Relaxed structures from a DFT study of an ordered alloy with C on 1 of 8 Ga sites in GaAs (F-43m); neutral Ga7CAs8 cell of symmetry F-43m, in tension along [111]

They can include metastable forms, forms that only their symmetry keeps from distorting, and reference structures, such as a clean host or a free molecule. Many lattices were held, and may come from another functional.

The crystal with its guest (Ga7CAs8), relaxed in RPBE with its tensile strain held at 10.93% and its other strains free:
{"group": "R3m", "cell": {"a": 7.965, "c": 21.9}, "sites": [["As", "3a", 0, 0, 0.1364], ["As", "3a", 0, 0, 0.6207], ["As", "9b", 0.0454, 0.5227, 0.6255], ["As", "9b", 0.1692, 0.3384, 0.4582], ["C", "3a", 0, 0, 0.9693], ["Ga", "3a", 0, 0, 0.497], ["Ga", "9b", 0.0003, 0.5002, 0.5052], ["Ga", "9b", 0.1718, 0.3435, 0.3367]]}

The crystal with its guest (Ga7CAs8), relaxed in RPBE with its tensile strain held at 13.43% and its other strains free:
{"group": "R3m", "cell": {"a": 7.954, "c": 22.393}, "sites": [["As", "3a", 0, 0, 0.1388], ["As", "3a", 0, 0, 0.6208], ["As", "9b", 0.0456, 0.5228, 0.6249], ["As", "9b", 0.1689, 0.3378, 0.4583], ["C", "3a", 0, 0, 0.9687], ["Ga", "3a", 0, 0, 0.4978], ["Ga", "9b", 0.002, 0.501, 0.505], ["Ga", "9b", 0.1717, 0.3433, 0.3364]]}

The crystal with its guest (Ga7CAs8), relaxed in RPBE with its tensile strain held at 12.18% and its other strains free:
{"group": "R3m", "cell": {"a": 7.959, "c": 22.147}, "sites": [["As", "3a", 0, 0, 0.1377], ["As", "3a", 0, 0, 0.6209], ["As", "9b", 0.0455, 0.5228, 0.6251], ["As", "9b", 0.169, 0.338, 0.4583], ["C", "3a", 0, 0, 0.9687], ["Ga", "3a", 0, 0, 0.4977], ["Ga", "9b", 0.0011, 0.5006, 0.505], ["Ga", "9b", 0.1717, 0.3433, 0.3366]]}

The crystal with its guest (Ga7CAs8), relaxed in RPBE with its tensile strain held at 11.55% and its other strains free:
{"group": "R3m", "cell": {"a": 7.961, "c": 22.022}, "sites": [["As", "3a", 0, 0, 0.3792], ["As", "3a", 0, 0, 0.8627], ["As", "9b", 0.0047, 0.5024, 0.8751], ["As", "9b", 0.1894, 0.3788, 0.7081], ["C", "3a", 0, 0, 0.0309], ["Ga", "3a", 0, 0, 0.5023], ["Ga", "9b", 0.0099, 0.505, 0.9968], ["Ga", "9b", 0.1671, 0.3343, 0.8283]]}

The crystal with its guest (Ga7CAs8), relaxed in RPBE with its tensile strain held at 15.93% and its other strains free:
{"group": "R3m", "cell": {"a": 7.952, "c": 22.887}, "sites": [["As", "3a", 0, 0, 0.1409], ["As", "3a", 0, 0, 0.6208], ["As", "9b", 0.0461, 0.523, 0.6247], ["As", "9b", 0.1692, 0.3385, 0.4586], ["C", "3a", 0, 0, 0.9683], ["Ga", "3a", 0, 0, 0.4965], ["Ga", "9b", 0.0032, 0.5016, 0.5052], ["Ga", "9b", 0.1723, 0.3446, 0.336]]}

The crystal with its guest (Ga7CAs8), relaxed in RPBE with its tensile strain held at 20.93% and its other strains free:
{"group": "R3m", "cell": {"a": 7.949, "c": 23.874}, "sites": [["As", "3a", 0, 0, 0.1452], ["As", "3a", 0, 0, 0.6225], ["As", "9b", 0.0466, 0.5233, 0.6246], ["As", "9b", 0.1703, 0.3407, 0.4596], ["C", "3a", 0, 0, 0.9678], ["Ga", "3a", 0, 0, 0.4918], ["Ga", "9b", 0.0053, 0.5026, 0.5055], ["Ga", "9b", 0.1727, 0.3454, 0.3345]]}

The crystal with its guest (Ga7CAs8), relaxed in RPBE with its tensile strain held at 18.43% and its other strains free:
{"group": "R3m", "cell": {"a": 7.948, "c": 23.381}, "sites": [["As", "3a", 0, 0, 0.143], ["As", "3a", 0, 0, 0.6214], ["As", "9b", 0.0462, 0.5231, 0.6246], ["As", "9b", 0.1698, 0.3396, 0.4589], ["C", "3a", 0, 0, 0.968], ["Ga", "3a", 0, 0, 0.4943], ["Ga", "9b", 0.0043, 0.5021, 0.5054], ["Ga", "9b", 0.1727, 0.3454, 0.3355]]}
